Compound & Symmetry & Theory & Electrons per atom (filled shells, Y 4d) & Electrons per atom (filled shells, Sc 3d) & Electrons per atom (filled shells, Hf 5d) & Electrons per atom (filled shells, P 3p) & Band centre from the Fermi level (filled shells, P 3p) [eV] \\
\hline
Hf1 P4 Sc1 Y2 & P2/m & r²SCAN & 2.1 & 1.8 & 2.9 & 4.0 & -3.29 \\